{"formula": "Ar atom at the [1-210]-axis symmetric tilt grain boundary on the (10-11) plane of hcp Ru", "case": "substituting for Ru 1.9 Å from the boundary plane, one solute atom per 0.66 nm²", "xc": "r²SCAN", "remark": "this method missed its lab check", "segregation energy relative to a substitutional site in bulk Ru (negative = favorable segregation) [eV]": -0.43}
{"formula": "Fe at the coincidence interface of Ru(0001) with Ti-terminated TiN(111)", "case": "substituting on the most open Ru site, one solute atom per 1.01 nm², matched at 16:13 surface cells, rotated by 13.9°, TiN strained by 0.3% and 0.3%", "xc": "r²SCAN", "remark": "not checked against measurements; an idealized interface, with no sites tried inside the TiN", "segregation energy relative to a substitutional site in bulk Ru (negative = favorable segregation) [eV]": -0.15}